First-principles data

HISS run on InAlBi2 (space group Pmmn) (remark: without LO-TO splitting) finished: ω_max(Γ) = 203 cm⁻¹
HSEsol run on hexagonal BaGaZn (space group P6₃/mmc, no. 194), in the SrZnGa lattice (remark: doubtful: it relaxed to a cell whose proportions differ from the given one's by over 8%) finished: lowest ω_opt(Γ) (< 0 if imaginary) = 65.10 cm⁻¹